Q: What does ωB97M-V//ωB97X-D3(BJ) give for the gas-phase dissociative electron attachment e⁻ + HfF3(NH3) → HfF2(NH3) + F⁻ (remark: not checked against measurements; the spin-orbit correction may lower a closed shell slightly too much)?
A: The thermochemical threshold E_th(0 K) is 3.28 eV.

Q: What does HISS give for N on O's site in amorphous In-Ga-Zn oxide (In:Ga:Zn = 5:1:3) (mean over sites, Fermi level at the conduction band minimum, against ½N2 and ½O2) (remark: a learned potential made the glass; not checked against measurements, and a related check on crystals missed)?
A: The defect formation energy E^f[X^q] for q = +1 is 5.83 eV and the defect formation energy E^f[X^q] for q = -1 is 4.02 eV.

Q: What does rev-vdW-DF2 give for an adsorbed NH layer on the Si-terminated (021) surface of C49-phase TiSi2 (lattice constants a < c < b) (A = 1.36 nm²)?
A: The work function Φ at 0.7 nm⁻² is 4.77 eV, the average net Bader charge on each adsorbate at 0.7 nm^-2 is -1.29 e, the work function Φ at 2.2 nm⁻² is 4.40 eV, the average net Bader charge on each adsorbate at 2.2 nm^-2 is -1.29 e, the work function Φ at 3.7 nm⁻² is 4.15 eV and the average net Bader charge on each adsorbate at 3.7 nm^-2 is -1.35 e.

Task: estimate the HSE06 ΔSCF result for a Ge atom (bonded to 4 O at 1.72 to 1.77 Å; 5.0 Å into the amorphous GeO2 from the interface) in a stack of GeO2 on Ge(001) (model 2) (remark: atoms' shifts narrowly missed their lab check; one small model of the interface; includes this model's interface dipole).
Answer: Ge 2p binding energy shift relative to the average inside the Ge layer 2.29 eV